{"formula": "orthorhombic KLi₄Ba₃H₁₁", "sg": "P2₁2₁2₁", "xc": "r2SCAN meta-GGA", "mean atomic volume [Å^3/atom]": 13.6}
{"formula": "CaAl5P3", "sg": "P21/m", "xc": "r2SCAN meta-GGA", "mean atomic volume [Å^3/atom]": 20.4}
{"formula": "tetragonal In₂SnO₂", "sg": "I4/mmm", "xc": "r²SCAN+rVV10", "mean atomic volume [Å^3/atom]": 19.9}
{"formula": "rhombohedral Y₂MoFe₃", "sg": "R3̄m", "xc": "r2SCAN meta-GGA", "mean atomic volume [Å^3/atom]": 17.4}
{"formula": "triclinic Hf₃S₅", "sg": "P1̄", "xc": "r²SCAN+rVV10", "mean atomic volume [Å^3/atom]": 20.6}
{"formula": "trigonal Mg₃Si₄(BF₄)₆F₁₆", "sg": "P3̄", "xc": "r2SCAN meta-GGA", "mean atomic volume [Å^3/atom]": 13.3}
{"formula": "monoclinic Li₃YMn₂Zr₂N₆", "sg": "Pc", "xc": "r2SCAN meta-GGA", "mean atomic volume [Å^3/atom]": 11.2}
{"formula": "cubic LiMnSe₂", "sg": "Fd3̄m", "xc": "r2SCAN meta-GGA", "mean atomic volume [Å^3/atom]": 18.8}
{"formula": "monoclinic Tl₅PbSi₃", "sg": "C2/c", "xc": "r2SCAN meta-GGA", "mean atomic volume [Å^3/atom]": 27.1}
{"formula": "tetragonal Cu₄SnTe₄", "sg": "I4/mmm", "xc": "r²SCAN+rVV10", "mean atomic volume [Å^3/atom]": 21.3}
{"formula": "rhombohedral BaIn₂Ge₆As₂", "sg": "R3̄m", "xc": "r2SCAN meta-GGA", "mean atomic volume [Å^3/atom]": 26.1}
{"formula": "monoclinic SrCoMoN₃", "sg": "P2₁/c", "xc": "r²SCAN+rVV10", "mean atomic volume [Å^3/atom]": 14.8}